Computed values

r2SCAN + SOC gives n-type carriers in hexagonal K$_{5}$AuP$_{2}$ (P6$_{3}$/mmc) (remark: The undoped crystal's own electrons and holes change the coefficient by 10 μV/K or more up to 10¹⁸ per cm³ at 900 K, and the second set's often at heavier doping and lower temperature too. Those values hang on the gap, and on giving electrons and holes the same relaxation time. r2SCAN usually makes a gap too narrow. HSE06 gives these bands a gap of 1.23 eV) a maximum power factor per unit relaxation time (PF/τ) at 300 K of 2.5 ×10¹⁰ W/(m K² s), a maximum power factor per unit relaxation time (PF/τ) at 600 K of 8.6 ×10¹⁰ W/(m K² s) and a maximum power factor per unit relaxation time (PF/τ) at 900 K of 15 ×10¹⁰ W/(m K² s). r2SCAN meta-GGA gives orthorhombic Ti$_{6}$NbIn$_{5}$ (Cmmm) a paramagnetic Curie temperature θ$_{p}$ of -21 K. r2SCAN + SOC gives holes in Sr2Zn(OH)6 (P21/c) (remark: The holes are so heavy that they may hop rather than move in bands, which the calculation assumes) a maximum power factor per unit relaxation time (PF/τ) at 600 K of 8.9 ×10¹⁰ W/(m K² s) and a maximum power factor per unit relaxation time (PF/τ) at 900 K of 7.5 ×10¹⁰ W/(m K² s). r2SCAN meta-GGA gives orthorhombic La$_{2}$Pt$_{4}$Al$_{3}$ (Cmce) a La quadrupolar asymmetry parameter η$_{Q}$ of 0.43. r2SCAN + SOC gives free holes in hexagonal ScAl$_{3}$C$_{3}$ (P6$_{3}$/mmc) (remark: The undoped crystal's own electrons and holes change the coefficient by 10 μV/K or more up to 10¹⁹ per cm³ at 600 K and up to 10²⁰ at 900 K, and the second set's often at heavier doping and lower temperature too. Those values, of which some even have their sign reversed, hang on the gap, and on giving electrons and holes the same relaxation time. r2SCAN usually makes a gap too narrow. HSE06 gives these bands a gap of 0.74 eV) a maximum power factor divided by relaxation time at 300 K with a Seebeck coefficient magnitude of at least 100 μV/K of 4.4 ×10¹⁰ W/(m K² s) and a maximum power factor divided by relaxation time at 600 K with a Seebeck coefficient magnitude of at least 100 μV/K of 12 ×10¹⁰ W/(m K² s). r2SCAN meta-GGA predicts that monoclinic Ca$_{2}$Ir$_{2}$Si$_{2}$C (C2/m) has an absolute value of the nuclear quadrupole coupling constant of iridium of 277 MHz, a highest Ir NQR frequency of 142 MHz and a Si quadrupolar asymmetry parameter η$_{Q}$ of 0.27. HSE06 + SOC gives free holes in tetragonal CsReF$_{8}$ (P4/nmm) (remark: The holes are so heavy that they may hop rather than move in bands, which the calculation assumes) a maximum power factor per unit relaxation time (PF/τ) at 300 K of 2.4 ×10¹⁰ W/(m K² s), a maximum power factor per unit relaxation time (PF/τ) at 600 K of 1.5 ×10¹⁰ W/(m K² s) and a maximum power factor per unit relaxation time (PF/τ) at 900 K of 1.3 ×10¹⁰ W/(m K² s). r2SCAN with HSE06 band edges predicts that a C atom occupying a Ta lattice site in B-Ta$_{2}$O$_{5}$ (in the growth limit that most favours this defect) has a formation energy at the VBM for charge state +3 of -0.84 eV and a formation energy at the VBM for charge state +2 of 0.29 eV. r2SCAN + SOC predicts that tetragonal Ta$_{2}$MoCo (P4/mmm) has a MCA constant of 0.75 MJ/m³, a MCA energy of 0.29 meV per magnetic atom, a magnetocrystalline anisotropy field μ₀H_A of 8.1 T, a dimensionless magnetic hardness (κ) of 4.18 and a theoretical (BH)_max of 11 kJ/m³. r2SCAN meta-GGA gives the 197Au Mössbauer spectrum of SrPtAuIn (R3m) an electric quadrupole splitting at the gold nucleus of 2.71 mm/s, an electric field gradient V$_{zz}$ at Au of 25.6 ×10²¹ V/m² and an Au quadrupolar asymmetry parameter η$_{Q}$ of 0.00. r2SCAN meta-GGA gives the Nb 3d core level of NbVO4 (I41md) (reference: niobium, in space group 229) a binding energy E$_{B}$ (E$_{VBM}$ = 0) of 205.75 eV, a XPS chemical shift of 3.45 eV and a final-state screening contribution to the chemical shift of 0.46 eV. r2SCAN + SOC predicts that orthorhombic Fe$_{2}$Ge (Pnma) has a MCA constant of 0.025 MJ/m³ and a MCA energy of 0.0029 meV per magnetic atom. a dielectric-dependent hybrid + SOC gives BaTiO3/LaAl0.75Lu0.25O3 on SrTiO3(001) a valence band discontinuity ΔE$_{v}$ (positive if higher in BaTiO$_{3}$) of 0.161 eV. r2SCAN shifted to the HSE06 gap + SOC predicts that K2Ge3Te5 (C2/m) has a calculated absorption onset energy minus bandgap of 0.12 eV and an optical absorption edge at 10 μm⁻¹ (direct transitions only) of 1.22 eV. r2SCAN + SOC gives n-type carriers in monoclinic Zn$_{2}$Al$_{2}$S$_{5}$ (P2$_{1}$) a Seebeck coefficient (1e+21 cm⁻³ doping, 300 K) of -60 μV K⁻¹. r2SCAN meta-GGA gives orthorhombic Fr$_{3}$AuSn$_{4}$ (Pmmn) an electric field gradient V$_{zz}$ at Au of -40.8 ×10²¹ V/m², an Au quadrupolar asymmetry parameter η$_{Q}$ of 0.10, an absolute value of the nuclear quadrupole coupling constant of gold of 539 MHz and a highest Au NQR frequency of 270 MHz.